Simulation summary

Task: estimate the B2GP-PLYP-D3(BJ)//ωB97X-D3(BJ) result for the gas-phase dissociative electron attachment e⁻ + SnCl3(hfac) → SnCl2(hfac)⁻ + Cl (hfac: hexafluoroacetylacetonato) (remark: not checked against measurements).
Answer: reaction threshold energy from thermochemistry at 0 K -0.97 eV

Q: What does PBE0-D3(BJ)//ωB97X-D3(BJ) give for the gas-phase ion-pair formation e⁻ + NbCl5(SMe2) → NbCl5⁻ + Me2S⁺ + e⁻ (remark: not checked against measurements)?
A: The reaction threshold energy from thermochemistry at 0 K is 6.18 eV.

Q: What does B2GP-PLYP-D3(BJ)//ωB97X-D3(BJ) give for the gas-phase ion-pair formation e⁻ + W(O)Et4 → WEt4⁺ (rearranged) + O⁻ + e⁻ (remark: not checked against measurements)?
A: The reaction threshold energy from thermochemistry at 0 K is 11.37 eV.

Task: estimate the ωB97M-V//ωB97X-D3(BJ) result for the gas-phase ion-pair formation e⁻ + V(O)Et3 → V(O)Et2⁻ (rearranged) + C2H5⁺ + e⁻ (remark: not checked against measurements).
Answer: reaction threshold energy from thermochemistry at 0 K 8.67 eV

Task: estimate the r2SCAN-D4//ωB97X-D3(BJ) result for the Cl-loss channel forming NbCl<sub>4</sub>(C<sub>2</sub>H<sub>4</sub>)⁻ in DEA to gaseous NbCl<sub>5</sub>(C<sub>2</sub>H<sub>4</sub>) (remark: not checked against measurements).
Answer: reaction threshold energy from thermochemistry at 0 K 0.06 eV

Q: What does r2SCAN-D4//ωB97X-D3(BJ) give for the gas-phase dissociative ionization e⁻ + YCp2Br → YCp2 + Br⁺ + 2 e⁻ (remark: not checked against measurements)?
A: The reaction threshold energy from thermochemistry at 0 K is 16.73 eV.

Task: estimate the B2GP-PLYP-D3(BJ)//ωB97X-D3(BJ) result for the gas-phase dissociative ionization e⁻ + InMe2(iPr-amd) → InMe(iPr-amd) + CH3⁺ + 2 e⁻ (iPr-amd: N,N'-diisopropylacetamidinato) (remark: not checked against measurements).
Answer: reaction threshold energy from thermochemistry at 0 K 12.53 eV

Q: What does CCSD(T)//ωB97X-D3(BJ) give for the gas-phase dissociative ionization e⁻ + ScCl2(NHtBu) → ScCl(NHtBu)⁺ + Cl + 2 e⁻ (remark: not checked against measurements)?
A: The reaction threshold energy from thermochemistry at 0 K is 11.15 eV.

Task: estimate the PBE0-D3(BJ)//ωB97X-D3(BJ) result for the gas-phase dissociative ionization e⁻ + VCl3(OtBu) → VCl2(OtBu)⁺ + Cl + 2 e⁻ (remark: not checked against measurements).
Answer: reaction threshold energy from thermochemistry at 0 K 11.30 eV

Task: estimate the CCSD(T)//ωB97X-D3(BJ) result for the gas-phase dissociative ionization e⁻ + SiCl3(OtBu) → SiCl3 + OtBu⁺ (rearranged) + 2 e⁻ (remark: not checked against measurements).
Answer: reaction threshold energy from thermochemistry at 0 K 11.14 eV

Q: What does PBE0-D3(BJ)//ωB97X-D3(BJ) give for the gas-phase ion-pair formation e⁻ + MnCp(CO)2(NH3) → Mn(CO)2(NH3)⁺ + Cp⁻ + e⁻ (remark: not checked against measurements)?
A: The reaction threshold energy from thermochemistry at 0 K is 7.46 eV.

Q: What does PBE0-D3(BJ)//ωB97X-D3(BJ) give for the gas-phase dissociative ionization e⁻ + Si(NMe2)2(OiPr) → Si(NMe2)(OiPr) + NMe2⁺ (rearranged) + 2 e⁻ (remark: not checked against measurements)?
A: The reaction threshold energy from thermochemistry at 0 K is 7.80 eV.

Task: estimate the PBE0-D3(BJ)//ωB97X-D3(BJ) result for the gas-phase dissociative electron attachment e⁻ + NiF(iPr-amd) → Ni(iPr-amd) + F⁻ (iPr-amd: N,N'-diisopropylacetamidinato) (remark: not checked against measurements).
Answer: reaction threshold energy from thermochemistry at 0 K 1.79 eV

Q: What does r2SCAN-D4//ωB97X-D3(BJ) give for the gas-phase dissociative ionization e⁻ + TePhCl → TeCl⁺ + Ph + 2 e⁻ (remark: not checked against measurements)?
A: The reaction threshold energy from thermochemistry at 0 K is 11.27 eV.

Q: What does CCSD(T)//ωB97X-D3(BJ) give for the gas-phase dissociative ionization e⁻ + ScCl2(NEt2) → ScCl(NEt2)⁺ + Cl + 2 e⁻ (remark: not checked against measurements)?
A: The reaction threshold energy from thermochemistry at 0 K is 11.12 eV.

Task: estimate the r2SCAN-D4//ωB97X-D3(BJ) result for the gas-phase dissociative ionization e⁻ + Sn(Me-amd)2 → Sn(Me-amd)⁺ + Me-amd + 2 e⁻ (Me-amd: N,N'-dimethylacetamidinato) (remark: not checked against measurements).
Answer: reaction threshold energy from thermochemistry at 0 K 8.69 eV

Task: estimate the B2GP-PLYP-D3(BJ)//ωB97X-D3(BJ) result for the gas-phase dissociative ionization e⁻ + Rh(NMe2) → Rh + NMe2⁺ (rearranged) + 2 e⁻ (remark: not checked against measurements; a ground state's spin is unsure; an atom's spin-orbit lowering may be too small).
Answer: reaction threshold energy from thermochemistry at 0 K 7.93 eV

Q: What does CCSD(T)//ωB97X-D3(BJ) give for the gas-phase dissociative ionization e⁻ + SnH3(NHtBu) → SnH3 + NHtBu⁺ (rearranged) + 2 e⁻ (remark: not checked against measurements)?
A: The reaction threshold energy from thermochemistry at 0 K is 8.00 eV.

Task: estimate the CCSD(T)//ωB97X-D3(BJ) result for the gas-phase ion-pair formation e⁻ + GaMe3(OMe2) → GaMe2(OMe2)⁺ + CH3⁻ + e⁻ (remark: not checked against measurements).
Answer: reaction threshold energy from thermochemistry at 0 K 8.17 eV

Q: What does CCSD(T)//ωB97X-D3(BJ) give for the gas-phase ion-pair formation e⁻ + Se(NH2)(NHtBu) → Se(NH2)⁻ + NHtBu⁺ (rearranged) + e⁻ (remark: not checked against measurements)?
A: The reaction threshold energy from thermochemistry at 0 K is 5.87 eV.

Q: What does CCSD(T)//ωB97X-D3(BJ) give for the gas-phase dissociative ionization e⁻ + TaEtCl3 → TaEtCl2⁺ (rearranged) + Cl + 2 e⁻ (remark: not checked against measurements)?
A: The reaction threshold energy from thermochemistry at 0 K is 11.30 eV.

Q: What does B2GP-PLYP-D3(BJ)//ωB97X-D3(BJ) give for the gas-phase dissociative ionization e⁻ + MnCp(CO)(SMe2) → MnCp(CO)⁺ + Me2S + 2 e⁻ (remark: not checked against measurements; spin-contaminated)?
A: The reaction threshold energy from thermochemistry at 0 K is 6.63 eV.

Q: What does CCSD(T)//ωB97X-D3(BJ) give for the SiF<sub>2</sub>(OAc)⁺ + F + 2e⁻ channel in electron ionization of gaseous SiF<sub>3</sub>(OAc) (remark: not checked against measurements)?
A: The reaction threshold energy from thermochemistry at 0 K is 13.49 eV.

Task: estimate the PBE0-D3(BJ)//ωB97X-D3(BJ) result for the gas-phase dissociative electron attachment e⁻ + AlMe2(NC4H8) → AlMe2 + NC4H8⁻ (ligand: pyrrolidino) (remark: not checked against measurements).
Answer: reaction threshold energy from thermochemistry at 0 K 3.38 eV